Relaxed structures from a DFT study of an As vacancy near the interface of pseudomorphic In0.5Ga0.5As on InP(001)

They can include metastable forms and reference structures, such as a clean host or a free molecule. Learned potentials proposed many of the starting structures, and made any amorphous part.

A periodic cell (As55Ga24In72P40, charge -2, net moment 1 μB), relaxed in r2SCAN:
191
Lattice="11.8138 0 0 0 11.8138 0 0 0 35.5036" pbc="T T T"
As 4.347 1.524 0.806
As 10.266 1.512 0.777
As 1.51 4.292 0.803
As 7.429 4.295 0.788
As 4.355 7.44 0.78
As 10.275 7.408 0.823
As 1.5 10.209 0.786
As 7.409 10.21 0.812
In 5.883 5.862 2.233
Ga 2.911 2.893 2.303
Ga 8.843 2.886 2.265
In 11.783 5.814 2.309
Ga 2.92 8.813 2.265
Ga 8.853 8.823 2.289
In 5.852 11.757 2.289
In 11.775 11.759 2.265
As 7.481 1.425 3.715
As 4.281 4.398 3.707
As 1.587 7.322 3.713
As 7.495 7.31 3.695
As 4.208 10.309 3.74
As 10.189 10.304 3.747
As 1.563 1.388 3.75
As 10.216 4.275 3.765
Ga 8.858 5.815 5.149
In 5.859 8.808 5.131
In 5.867 2.904 5.189
Ga 2.925 5.847 5.201
In 0.05 8.852 5.219
Ga 8.815 11.789 5.228
In 11.768 2.748 5.341
Ga 2.821 11.714 5.314
As 10.209 7.303 6.535
As 4.262 1.44 6.647
As 7.478 4.395 6.624
As 4.291 7.347 6.623
As 7.427 10.285 6.585
As 1.571 4.359 6.654
As 10.209 1.209 6.871
As 1.362 10.405 6.863
Ga 2.903 8.88 8.03
Ga 9.079 8.996 7.986
Ga 8.842 2.904 8.072
In 5.948 5.944 8.111
In 11.789 5.891 8.068
In 5.895 11.791 8.088
Ga 2.87 2.856 8.172
In 10.789 11 8.813
As 1.396 1.268 9.383
As 4.297 4.442 9.515
As 10.218 4.4 9.541
As 1.598 7.383 9.516
As 7.608 7.489 9.453
As 4.29 10.324 9.546
As 7.458 1.51 9.556
In 0.069 9.103 10.814
Ga 2.91 0.089 10.918
Ga 9.096 0.14 10.876
In 0.101 2.921 10.928
Ga 8.896 5.98 10.93
In 5.905 3.026 11.015
Ga 2.983 5.944 10.987
In 5.992 8.915 10.954
As 10.293 7.531 12.319
As 7.623 10.456 12.347
As 4.323 1.505 12.441
As 1.612 4.478 12.437
As 7.532 4.523 12.444
As 4.367 7.44 12.433
As 10.272 1.601 12.507
As 1.639 10.416 12.471
In 0.029 6.025 13.844
Ga 8.901 8.938 13.816
In 0.027 0.067 13.928
In 5.986 0.054 13.862
Ga 2.98 3.003 13.879
Ga 8.901 3.066 13.907
In 5.935 5.972 13.931
Ga 3.005 8.923 13.878
As 1.632 1.564 15.391
As 7.542 1.57 15.368
As 4.335 4.455 15.38
As 10.261 4.532 15.368
As 1.638 7.469 15.364
As 7.555 7.491 15.353
As 4.373 10.383 15.359
As 10.239 10.361 15.37
Ga 3 0.056 16.793
Ga 8.89 0.057 16.791
Ga 2.978 5.958 16.797
Ga 8.894 5.995 16.802
In 0.025 3.035 16.851
In 5.935 3.001 16.868
In 0.031 8.915 16.856
In 5.949 8.922 16.858
As 4.396 1.429 18.312
As 10.302 1.442 18.289
As 1.57 4.584 18.311
As 7.481 4.588 18.293
As 4.399 7.339 18.292
As 10.304 7.352 18.316
As 1.579 10.486 18.294
As 7.483 10.492 18.308
In 0.024 0.049 19.89
In 5.929 0.04 19.91
In 2.971 2.996 19.861
In 8.878 3 19.852
In 5.927 5.949 19.899
In 0.018 5.951 19.911
In 2.976 8.9 19.852
In 8.882 8.913 19.868
P 1.489 1.535 21.374
P 7.4 1.54 21.374
P 4.459 4.447 21.373
P 10.362 4.444 21.375
P 1.494 7.445 21.375
P 7.397 7.443 21.373
P 4.457 10.349 21.375
P 10.372 10.363 21.373
In 2.965 0.026 22.832
In 8.875 0.032 22.833
In 2.966 5.935 22.833
In 8.871 5.935 22.832
In 0.011 2.98 22.873
In 5.919 2.982 22.872
In 0.014 8.892 22.871
In 5.919 8.886 22.873
P 4.437 1.491 24.337
P 10.345 1.493 24.341
P 1.495 4.46 24.337
P 7.402 4.46 24.338
P 4.437 7.398 24.339
P 10.345 7.399 24.335
P 1.496 10.368 24.34
P 7.404 10.368 24.336
In 0.004 0.011 25.821
In 5.91 0.011 25.82
In 2.956 2.964 25.82
In 8.864 2.966 25.821
In 0.003 5.918 25.819
In 5.91 5.918 25.82
In 2.957 8.872 25.82
In 8.864 8.872 25.818
P 1.48 1.482 27.301
P 7.387 1.483 27.299
P 4.436 4.436 27.299
P 10.344 4.435 27.301
P 1.481 7.389 27.299
P 7.387 7.39 27.299
P 4.436 10.343 27.3
P 10.343 10.343 27.3
In 5.903 2.949 28.786
In 11.808 2.946 28.79
In 2.95 5.902 28.788
In 8.855 5.901 28.787
In 5.902 8.854 28.787
In 11.81 8.855 28.786
In 2.947 11.808 28.789
In 8.856 11.809 28.788
P 4.421 1.475 30.259
P 10.327 1.471 30.267
P 1.48 4.412 30.26
P 7.385 4.412 30.263
P 4.422 7.38 30.264
P 10.329 7.379 30.258
P 1.477 10.318 30.265
P 7.385 10.319 30.259
In 5.894 5.885 31.74
In 11.801 5.885 31.731
In 5.892 11.793 31.731
In 11.797 11.786 31.743
In 2.942 2.932 31.772
In 8.846 2.932 31.778
In 2.941 8.838 31.778
In 8.848 8.837 31.768
P 1.46 1.429 33.222
P 7.362 1.426 33.226
P 4.425 4.423 33.23
P 10.333 4.428 33.224
P 1.459 7.33 33.225
P 7.371 7.337 33.226
P 4.425 10.337 33.225
P 10.326 10.319 33.233
In 5.883 2.911 34.707
In 11.795 2.917 34.697
In 5.893 8.831 34.697
In 11.789 8.806 34.71
In 2.929 5.865 34.754
In 8.846 5.875 34.752
In 2.93 11.778 34.751
In 8.829 11.768 34.751

A periodic cell (As55Ga24In72P40, charge -2, net moment 1 μB), relaxed in r2SCAN:
191
Lattice="11.8138 0 0 0 11.8138 0 0 0 35.5036" pbc="T T T"
As 4.409 1.525 0.794
As 10.307 1.511 0.77
As 1.555 4.302 0.778
As 7.471 4.292 0.795
As 4.399 7.44 0.777
As 10.312 7.427 0.799
As 1.567 10.206 0.794
As 7.465 10.214 0.78
In 5.934 5.876 2.234
In 0.015 11.76 2.246
Ga 2.972 2.912 2.263
Ga 8.892 2.88 2.27
In 0.018 5.839 2.265
Ga 3.002 8.825 2.285
Ga 8.89 8.831 2.268
In 5.937 11.765 2.264
As 1.627 1.411 3.699
As 7.558 1.393 3.742
As 10.251 4.328 3.724
As 4.333 4.401 3.693
As 1.621 7.338 3.698
As 7.538 7.34 3.695
As 10.231 10.309 3.729
As 4.361 10.297 3.752
Ga 8.894 5.846 5.138
In 0.011 2.813 5.242
In 5.931 2.9 5.164
Ga 2.98 5.876 5.165
In 0.026 8.814 5.201
In 6.02 8.847 5.248
Ga 2.959 11.764 5.202
Ga 8.896 11.747 5.281
As 4.344 1.426 6.634
As 1.627 4.372 6.596
As 7.516 4.407 6.599
As 10.231 7.287 6.59
As 4.339 7.358 6.607
As 1.56 10.353 6.668
As 10.304 1.311 6.795
As 7.66 10.226 6.796
Ga 2.931 8.827 8.049
Ga 2.977 2.934 8.089
Ga 8.906 2.945 8.051
In 0.049 5.865 8.056
In 5.895 5.86 8.085
In 5.936 11.731 8.097
Ga 9.139 8.723 8.366
In 11.775 11.564 8.488
As 1.614 1.505 9.543
As 7.451 1.556 9.48
As 4.234 4.485 9.548
As 10.201 4.453 9.537
As 7.447 7.324 9.546
As 1.466 7.498 9.529
As 4.263 10.333 9.542
In 11.265 9.248 10.19
In 0.004 2.99 10.975
In 5.854 3.009 10.997
Ga 8.835 5.945 11.033
Ga 2.854 6.009 10.986
In 5.867 8.847 10.971
Ga 2.878 11.809 11.044
Ga 8.25 0.624 11.592
As 10.278 7.575 12.249
As 1.381 10.237 12.25
As 4.289 1.486 12.465
As 1.557 4.495 12.464
As 7.48 4.458 12.485
As 4.264 7.413 12.473
As 7.466 10.295 12.483
As 10.271 1.573 12.561
In 11.784 6.075 13.828
Ga 2.841 8.948 13.807
In 5.91 0.038 13.933
Ga 2.92 2.977 13.882
In 5.876 5.942 13.937
Ga 8.883 8.826 13.858
In 0.038 11.758 13.894
Ga 8.881 3.047 13.96
As 4.248 10.356 15.346
As 1.566 1.522 15.374
As 7.511 1.544 15.398
As 4.28 4.423 15.384
As 10.228 4.553 15.375
As 7.492 7.44 15.388
As 1.585 7.467 15.373
As 10.189 10.329 15.37
Ga 2.933 0.036 16.804
Ga 8.852 0.024 16.807
In 11.792 3.016 16.834
Ga 2.929 5.941 16.792
Ga 8.837 5.962 16.835
In 5.865 8.91 16.835
In 5.89 2.978 16.878
In 11.79 8.896 16.869
As 4.35 1.401 18.314
As 10.269 1.421 18.29
As 7.438 4.55 18.317
As 1.53 4.556 18.303
As 4.354 7.315 18.292
As 10.26 7.327 18.328
As 1.528 10.464 18.308
As 7.427 10.457 18.297
In 5.897 0.019 19.908
In 11.806 0.039 19.899
In 2.941 2.98 19.859
In 8.85 2.969 19.862
In 5.893 5.936 19.902
In 11.802 5.928 19.909
In 2.942 8.882 19.853
In 8.84 8.895 19.867
P 1.468 1.519 21.38
P 7.372 1.511 21.38
P 4.432 4.429 21.374
P 10.338 4.42 21.377
P 1.466 7.422 21.375
P 7.369 7.423 21.379
P 4.431 10.327 21.375
P 10.339 10.344 21.372
In 2.95 0.012 22.831
In 8.856 0.014 22.837
In 2.948 5.921 22.832
In 8.855 5.919 22.831
In 5.901 2.968 22.87
In 11.809 2.967 22.875
In 5.9 8.873 22.875
In 11.807 8.878 22.865
P 4.427 1.475 24.337
P 10.334 1.476 24.341
P 1.485 4.445 24.339
P 7.391 4.443 24.338
P 4.425 7.381 24.34
P 10.334 7.384 24.334
P 7.391 10.35 24.339
P 1.484 10.351 24.337
In 0.002 0.002 25.817
In 5.909 0.003 25.817
In 2.955 2.955 25.816
In 8.861 2.956 25.818
In 0.001 5.911 25.816
In 5.908 5.909 25.817
In 2.954 8.863 25.817
In 8.862 8.862 25.816
P 1.484 1.471 27.297
P 7.391 1.471 27.299
P 4.44 4.425 27.298
P 10.348 4.425 27.297
P 1.483 7.378 27.298
P 7.391 7.378 27.296
P 4.44 10.332 27.297
P 10.347 10.331 27.297
In 0.008 2.944 28.782
In 5.914 2.945 28.781
In 2.961 5.898 28.783
In 8.868 5.897 28.78
In 0.008 8.851 28.781
In 5.915 8.851 28.781
In 2.961 11.805 28.78
In 8.869 11.804 28.784
P 4.438 1.468 30.255
P 10.348 1.466 30.259
P 1.497 4.405 30.257
P 7.403 4.407 30.255
P 4.44 7.375 30.258
P 10.346 7.372 30.254
P 1.498 10.313 30.255
P 7.405 10.311 30.259
In 0.013 5.886 31.725
In 5.921 5.886 31.728
In 0.015 11.79 31.729
In 5.919 11.794 31.724
In 2.968 2.933 31.767
In 8.874 2.934 31.764
In 2.968 8.842 31.765
In 8.877 8.835 31.766
P 1.494 1.425 33.219
P 7.396 1.429 33.214
P 4.458 4.424 33.221
P 10.362 4.426 33.219
P 1.49 7.334 33.215
P 7.4 7.331 33.221
P 4.456 10.335 33.218
P 10.37 10.321 33.22
In 0.017 2.919 34.687
In 5.928 2.922 34.694
In 2.97 5.878 34.736
In 8.881 5.873 34.748
In 0.027 8.821 34.702
In 5.929 8.833 34.687
In 2.975 11.784 34.746
In 8.877 11.776 34.725

A periodic cell (As55Ga24In72P40, charge -2, net moment 1 μB), relaxed in r2SCAN:
191
Lattice="11.8138 0 0 0 11.8138 0 0 0 35.5036" pbc="T T T"
As 4.4 1.524 0.801
As 10.309 1.508 0.779
As 1.552 4.298 0.788
As 7.465 4.291 0.8
As 4.396 7.436 0.786
As 10.303 7.425 0.804
As 1.561 10.208 0.801
As 7.461 10.204 0.793
In 5.929 5.87 2.246
Ga 2.969 2.91 2.28
Ga 8.887 2.876 2.271
In 0.015 5.842 2.268
Ga 2.989 8.819 2.289
Ga 8.881 8.816 2.287
In 0.021 11.765 2.263
In 5.93 11.761 2.265
As 1.629 1.414 3.73
As 7.545 1.396 3.739
As 10.248 4.326 3.72
As 4.328 4.4 3.711
As 1.618 7.332 3.709
As 7.532 7.318 3.723
As 4.35 10.291 3.75
As 10.228 10.307 3.731
In 5.926 2.897 5.179
Ga 8.893 5.81 5.165
Ga 2.973 5.87 5.191
In 0.012 8.805 5.205
Ga 2.975 11.76 5.222
In 0.018 2.848 5.256
In 5.986 8.829 5.251
Ga 8.884 11.745 5.265
As 1.621 4.389 6.644
As 7.517 4.369 6.642
As 4.321 7.35 6.639
As 10.242 7.255 6.591
As 4.361 1.417 6.665
As 1.586 10.312 6.663
As 10.276 1.341 6.765
As 7.625 10.234 6.761
Ga 2.985 2.927 8.107
Ga 8.892 2.908 8.128
In 5.889 5.844 8.101
In 0.081 5.92 8.136
Ga 2.909 8.794 8.122
In 5.974 11.748 8.148
Ga 9.088 8.717 8.263
In 0.002 11.635 8.369
As 7.445 7.335 9.532
As 7.589 1.408 9.614
As 1.617 1.502 9.571
As 4.279 4.43 9.574
As 10.215 4.453 9.554
As 1.398 7.593 9.65
As 4.278 10.332 9.553
In 10.819 9.576 10.213
In 5.924 2.939 11.014
In 11.812 2.981 11.015
Ga 2.863 6.026 10.954
Ga 8.847 5.964 11.02
In 5.903 8.872 10.995
Ga 2.878 11.779 11.06
Ga 9.061 11.764 11.101
As 10.25 7.632 12.233
As 1.352 10.229 12.239
As 4.285 1.488 12.466
As 1.569 4.515 12.453
As 7.481 4.475 12.473
As 4.276 7.422 12.46
As 7.467 10.393 12.474
As 10.247 1.552 12.561
In 11.775 6.105 13.796
Ga 8.845 8.88 13.844
Ga 2.837 8.964 13.782
Ga 2.931 3.007 13.884
Ga 8.853 3.04 13.933
In 5.872 5.954 13.932
In 0.066 11.793 13.888
In 5.88 0.052 13.96
As 10.223 4.553 15.335
As 1.586 1.545 15.377
As 7.503 1.554 15.399
As 4.286 4.443 15.391
As 1.582 7.481 15.357
As 7.489 7.459 15.373
As 4.241 10.348 15.352
As 10.197 10.353 15.355
Ga 2.938 0.049 16.804
Ga 8.861 0.032 16.797
In 11.791 3.036 16.817
Ga 2.92 5.96 16.786
Ga 8.846 5.974 16.806
In 5.868 8.914 16.839
In 5.891 2.994 16.883
In 11.787 8.911 16.854
As 4.353 1.413 18.317
As 10.269 1.44 18.279
As 1.525 4.569 18.298
As 7.444 4.573 18.305
As 4.348 7.326 18.293
As 10.261 7.337 18.316
As 1.525 10.475 18.303
As 7.43 10.471 18.293
In 5.9 0.029 19.907
In 11.8 0.05 19.892
In 2.936 2.991 19.855
In 8.851 2.987 19.852
In 5.891 5.946 19.897
In 11.799 5.941 19.904
In 2.937 8.896 19.851
In 8.84 8.903 19.858
P 1.463 1.528 21.376
P 7.374 1.526 21.374
P 4.43 4.438 21.371
P 10.337 4.433 21.375
P 1.464 7.433 21.373
P 7.368 7.434 21.375
P 4.43 10.338 21.374
P 10.336 10.354 21.368
In 2.946 0.022 22.828
In 8.854 0.024 22.832
In 2.945 5.93 22.829
In 8.851 5.929 22.828
In 5.899 2.977 22.867
In 11.806 2.976 22.873
In 5.897 8.881 22.873
In 11.804 8.888 22.863
P 4.424 1.483 24.335
P 10.331 1.484 24.34
P 1.482 4.453 24.338
P 7.388 4.451 24.337
P 4.423 7.389 24.339
P 10.33 7.392 24.333
P 1.481 10.359 24.336
P 7.389 10.359 24.337
In 5.905 0.009 25.816
In 11.812 0.009 25.818
In 2.951 2.962 25.816
In 8.857 2.962 25.817
In 5.904 5.915 25.817
In 11.811 5.918 25.814
In 2.95 8.87 25.816
In 8.858 8.869 25.816
P 1.481 1.477 27.299
P 7.387 1.476 27.299
P 4.436 4.43 27.299
P 10.344 4.431 27.298
P 1.48 7.384 27.299
P 7.387 7.383 27.298
P 4.437 10.337 27.298
P 10.343 10.337 27.299
In 0.003 2.948 28.784
In 5.91 2.948 28.783
In 2.956 5.902 28.784
In 8.863 5.9 28.782
In 0.003 8.855 28.783
In 5.91 8.855 28.783
In 2.957 11.809 28.783
In 8.864 11.808 28.785
P 4.435 1.471 30.259
P 10.343 1.469 30.262
P 1.493 4.409 30.261
P 7.4 4.408 30.26
P 4.435 7.377 30.261
P 10.342 7.375 30.258
P 1.494 10.315 30.259
P 7.4 10.314 30.262
In 0.008 5.888 31.731
In 5.916 5.887 31.731
In 0.01 11.792 31.732
In 5.915 11.795 31.73
In 2.963 2.934 31.77
In 8.868 2.934 31.771
In 2.962 8.842 31.771
In 8.871 8.837 31.769
P 1.489 1.426 33.223
P 7.393 1.426 33.225
P 4.453 4.424 33.226
P 10.358 4.426 33.224
P 1.485 7.335 33.224
P 7.395 7.331 33.225
P 4.451 10.335 33.224
P 10.364 10.322 33.224
In 0.013 2.919 34.693
In 5.922 2.921 34.7
In 2.966 5.875 34.745
In 0.018 8.824 34.709
In 5.923 8.831 34.693
In 8.874 11.77 34.738
In 8.874 5.872 34.752
In 2.969 11.783 34.75

A periodic cell (As55Ga24In72P40, charge -1), relaxed in r2SCAN:
191
Lattice="11.8138 0 0 0 11.8138 0 0 0 35.5036" pbc="T T T"
As 4.39 1.554 0.805
As 10.278 1.583 0.81
As 1.535 4.33 0.797
As 7.454 4.335 0.805
As 10.299 7.444 0.817
As 4.376 7.476 0.801
As 1.529 10.241 0.791
As 7.453 10.235 0.796
In 5.919 5.908 2.245
In 11.798 11.799 2.243
Ga 2.952 2.939 2.273
Ga 8.875 2.979 2.32
In 11.812 5.857 2.292
Ga 2.942 8.858 2.281
Ga 8.88 8.855 2.281
In 5.931 11.803 2.262
As 1.582 1.453 3.71
As 7.545 1.452 3.742
As 4.306 4.441 3.703
As 1.581 7.371 3.732
As 7.539 7.356 3.723
As 4.303 10.346 3.719
As 10.216 10.34 3.739
As 10.227 4.428 3.836
In 5.923 2.959 5.16
Ga 2.938 5.89 5.18
In 5.917 8.841 5.159
In 11.788 8.836 5.24
Ga 2.924 11.807 5.186
In 11.797 2.835 5.289
Ga 8.897 5.992 5.306
Ga 8.887 11.805 5.254
As 4.26 1.523 6.593
As 1.549 4.449 6.642
As 7.543 4.397 6.643
As 4.343 7.342 6.61
As 7.45 10.361 6.639
As 1.592 10.332 6.659
As 10.316 1.261 6.844
As 10.129 7.579 6.84
In 5.827 0.039 8.041
Ga 2.98 8.828 8.05
Ga 8.902 2.889 8.094
Ga 2.916 2.97 8.089
In 5.925 5.87 8.09
In 11.77 5.962 8.096
Ga 8.722 9.25 8.499
In 0.01 11.431 8.516
As 7.486 1.435 9.502
As 1.606 1.469 9.543
As 4.309 4.414 9.541
As 10.226 4.412 9.549
As 1.593 7.415 9.536
As 4.311 10.322 9.541
As 7.457 7.378 9.564
Ga 8.745 11.336 10.54
In 0.019 9.282 10.619
Ga 2.983 0.027 11.006
In 11.771 2.87 11.022
In 5.946 2.954 11.007
Ga 2.917 5.889 10.993
Ga 8.899 5.96 10.975
In 5.838 8.798 11.042
As 10.112 1.246 12.25
As 10.331 7.578 12.233
As 1.553 4.415 12.44
As 7.55 4.453 12.437
As 7.469 10.304 12.43
As 1.609 10.362 12.448
As 4.35 1.489 12.47
As 4.273 7.314 12.493
Ga 8.903 2.859 13.771
In 11.805 6.015 13.814
Ga 8.9 8.85 13.812
In 5.936 0.011 13.933
In 11.783 0.025 13.864
Ga 2.946 2.961 13.888
In 5.932 5.879 13.942
Ga 2.936 8.852 13.887
As 10.235 4.412 15.251
As 7.549 7.411 15.339
As 10.223 10.305 15.347
As 1.589 1.495 15.352
As 7.547 1.507 15.363
As 4.313 4.391 15.383
As 1.589 7.413 15.378
As 4.322 10.301 15.359
Ga 8.881 5.875 16.748
In 0.006 2.994 16.812
Ga 2.958 5.907 16.797
In 5.94 8.856 16.845
Ga 2.955 11.807 16.781
Ga 8.886 11.803 16.788
In 5.926 2.94 16.864
In 11.803 8.865 16.865
As 4.373 1.365 18.285
As 10.295 1.398 18.265
As 1.55 4.526 18.291
As 7.47 4.524 18.279
As 4.385 7.287 18.28
As 10.274 7.261 18.278
As 1.55 10.432 18.289
As 7.469 10.433 18.29
In 2.965 2.947 19.844
In 8.876 2.947 19.843
In 8.873 8.845 19.843
In 2.968 8.857 19.844
In 0.011 0.013 19.884
In 0.008 5.904 19.896
In 5.923 5.903 19.887
In 5.918 11.804 19.895
P 10.358 10.313 21.347
P 1.483 1.497 21.362
P 7.389 1.494 21.356
P 4.451 4.403 21.354
P 10.355 4.402 21.362
P 1.484 7.403 21.357
P 7.388 7.399 21.361
P 4.448 10.308 21.363
In 2.966 5.902 22.819
In 8.872 5.901 22.824
In 2.965 11.809 22.824
In 8.873 11.806 22.817
In 0.012 2.95 22.864
In 5.92 2.949 22.86
In 0.012 8.861 22.856
In 5.918 8.854 22.864
P 4.437 1.465 24.327
P 10.342 1.462 24.326
P 1.495 4.434 24.327
P 7.4 4.432 24.328
P 4.435 7.37 24.328
P 10.345 7.374 24.324
P 1.494 10.34 24.328
P 7.402 10.34 24.326
In 2.965 2.948 25.81
In 8.872 2.947 25.811
In 0.011 5.903 25.81
In 5.918 5.901 25.812
In 2.964 8.854 25.811
In 8.872 8.855 25.809
In 0.01 11.808 25.811
In 5.919 11.808 25.811
P 1.486 1.471 27.293
P 7.393 1.471 27.294
P 4.442 4.425 27.294
P 10.35 4.425 27.293
P 1.485 7.378 27.294
P 7.393 7.379 27.292
P 4.442 10.332 27.293
P 10.349 10.332 27.294
In 0.01 2.946 28.78
In 5.917 2.948 28.779
In 2.963 5.901 28.781
In 8.871 5.902 28.78
In 0.009 8.854 28.78
In 5.917 8.854 28.78
In 2.963 11.808 28.78
In 8.871 11.808 28.781
P 4.433 1.48 30.26
P 10.343 1.476 30.262
P 1.493 4.416 30.26
P 7.398 4.417 30.259
P 4.435 7.384 30.26
P 10.34 7.388 30.262
P 1.491 10.323 30.26
P 7.399 10.324 30.26
In 0.009 5.899 31.727
In 5.916 5.899 31.731
In 0.009 11.803 31.735
In 5.915 11.809 31.728
In 2.963 2.948 31.771
In 8.869 2.948 31.767
In 2.962 8.853 31.767
In 8.868 8.857 31.773
P 1.48 1.448 33.23
P 7.385 1.45 33.227
P 4.447 4.446 33.234
P 10.351 4.447 33.225
P 1.48 7.352 33.226
P 7.385 7.355 33.23
P 4.444 10.354 33.225
P 10.351 10.352 33.239
In 0.004 2.945 34.695
In 5.918 2.946 34.703
In 2.96 5.901 34.75
In 8.871 5.903 34.748
In 0.004 8.837 34.702
In 5.912 8.857 34.695
In 2.963 11.806 34.748
In 8.867 0.004 34.753

A periodic cell (As55Ga24In72P40, charge -1), relaxed in r2SCAN:
191
Lattice="11.8138 0 0 0 11.8138 0 0 0 35.5036" pbc="T T T"
As 4.401 1.523 0.801
As 10.306 1.507 0.775
As 1.551 4.298 0.786
As 7.467 4.287 0.798
As 4.395 7.439 0.783
As 10.304 7.425 0.805
As 1.564 10.203 0.799
As 7.458 10.206 0.793
In 5.93 5.871 2.23
In 0.014 11.757 2.246
Ga 2.967 2.908 2.27
Ga 8.888 2.874 2.266
In 0.013 5.838 2.263
Ga 2.997 8.822 2.287
Ga 8.884 8.823 2.277
In 5.926 11.762 2.264
As 1.623 1.404 3.715
As 7.553 1.388 3.742
As 10.248 4.322 3.725
As 4.331 4.401 3.699
As 1.617 7.335 3.704
As 7.533 7.322 3.709
As 10.226 10.31 3.734
As 4.351 10.295 3.763
Ga 8.893 5.823 5.145
In 0.007 2.815 5.242
In 5.93 2.896 5.156
Ga 2.976 5.873 5.164
In 0.018 8.813 5.195
In 6.014 8.841 5.244
Ga 2.953 11.759 5.216
Ga 8.889 11.746 5.277
As 4.356 1.422 6.643
As 1.63 4.365 6.601
As 7.513 4.382 6.622
As 10.231 7.275 6.585
As 4.33 7.359 6.613
As 1.538 10.351 6.685
As 10.289 1.319 6.801
As 7.662 10.218 6.795
In 0.057 5.867 8.049
Ga 2.921 8.826 8.05
Ga 2.983 2.926 8.085
Ga 8.921 2.949 8.084
In 5.896 5.863 8.079
In 5.937 11.709 8.094
Ga 9.14 8.706 8.346
In 11.755 11.585 8.498
As 1.623 1.504 9.547
As 7.463 1.518 9.527
As 4.248 4.474 9.543
As 7.45 7.325 9.543
As 1.466 7.496 9.536
As 4.255 10.333 9.541
As 10.211 4.467 9.551
In 11.235 9.234 10.18
In 0.025 3.004 10.967
In 5.844 3.015 11.024
Ga 2.871 6.009 10.987
Ga 8.836 5.955 11.034
In 5.872 8.856 10.95
Ga 2.876 11.8 11.044
Ga 8.623 0.357 11.299
As 1.379 10.23 12.242
As 10.264 7.594 12.254
As 7.465 10.369 12.446
As 4.282 1.484 12.468
As 1.563 4.506 12.468
As 7.475 4.468 12.483
As 4.281 7.423 12.467
As 10.28 1.575 12.552
In 11.778 6.086 13.83
Ga 2.84 8.946 13.798
Ga 2.93 2.997 13.894
In 5.875 5.953 13.946
Ga 8.896 8.889 13.854
In 0.058 11.753 13.898
In 5.876 0.055 13.97
Ga 8.842 3.045 13.956
As 10.227 4.536 15.349
As 4.249 10.335 15.348
As 1.573 1.532 15.364
As 7.503 1.546 15.405
As 4.286 4.436 15.392
As 1.585 7.473 15.369
As 7.499 7.47 15.358
As 10.201 10.35 15.379
Ga 2.939 0.044 16.8
Ga 8.856 0.031 16.82
In 11.794 3.018 16.836
Ga 2.925 5.95 16.799
Ga 8.844 5.973 16.808
In 5.876 8.906 16.849
In 5.887 2.992 16.893
In 11.796 8.898 16.877
As 4.351 1.406 18.311
As 10.27 1.43 18.29
As 1.528 4.561 18.299
As 7.445 4.571 18.301
As 4.353 7.319 18.293
As 10.259 7.327 18.316
As 1.533 10.473 18.302
As 7.43 10.464 18.298
In 5.896 0.024 19.913
In 11.806 0.042 19.902
In 2.938 2.984 19.863
In 8.851 2.986 19.86
In 5.893 5.94 19.905
In 11.8 5.932 19.91
In 2.943 8.89 19.858
In 8.841 8.895 19.868
P 1.466 1.523 21.377
P 7.373 1.522 21.37
P 4.431 4.431 21.369
P 10.338 4.428 21.376
P 1.465 7.427 21.369
P 7.369 7.427 21.375
P 4.431 10.333 21.375
P 10.339 10.345 21.366
In 2.947 0.016 22.835
In 8.855 0.019 22.834
In 2.946 5.925 22.833
In 8.852 5.924 22.835
In 5.9 2.971 22.872
In 11.807 2.971 22.878
In 5.899 8.876 22.878
In 11.806 8.881 22.868
P 4.426 1.479 24.335
P 10.331 1.478 24.338
P 1.483 4.448 24.336
P 7.389 4.446 24.337
P 4.423 7.384 24.337
P 10.332 7.387 24.333
P 1.482 10.353 24.335
P 7.39 10.355 24.335
In 5.906 0.005 25.819
In 11.812 0.004 25.819
In 2.952 2.958 25.818
In 8.858 2.957 25.82
In 5.905 5.911 25.819
In 11.812 5.913 25.818
In 2.951 8.865 25.819
In 8.859 8.865 25.817
P 1.48 1.473 27.297
P 7.388 1.472 27.299
P 4.437 4.426 27.298
P 10.345 4.426 27.297
P 1.481 7.38 27.298
P 7.388 7.38 27.296
P 4.438 10.333 27.297
P 10.344 10.333 27.298
In 0.004 2.944 28.784
In 5.911 2.945 28.782
In 2.957 5.899 28.785
In 8.864 5.897 28.782
In 0.004 8.852 28.783
In 5.911 8.851 28.783
In 2.957 11.805 28.782
In 8.865 11.804 28.786
P 4.435 1.468 30.258
P 10.343 1.466 30.263
P 1.493 4.405 30.26
P 7.4 4.406 30.259
P 4.436 7.374 30.261
P 10.342 7.372 30.257
P 1.493 10.313 30.259
P 7.401 10.311 30.262
In 0.008 5.885 31.727
In 5.916 5.885 31.729
In 0.01 11.788 31.731
In 5.915 11.793 31.726
In 2.964 2.932 31.768
In 8.869 2.932 31.768
In 2.963 8.84 31.768
In 8.873 8.834 31.767
P 1.489 1.424 33.223
P 7.391 1.425 33.222
P 4.453 4.423 33.226
P 10.358 4.424 33.223
P 1.486 7.332 33.222
P 7.395 7.329 33.225
P 4.452 10.333 33.223
P 10.365 10.319 33.226
In 0.013 2.917 34.687
In 5.922 2.919 34.696
In 2.965 5.874 34.739
In 8.876 5.871 34.747
In 0.021 8.819 34.704
In 5.924 8.831 34.687
In 2.969 11.781 34.746
In 8.871 11.77 34.731
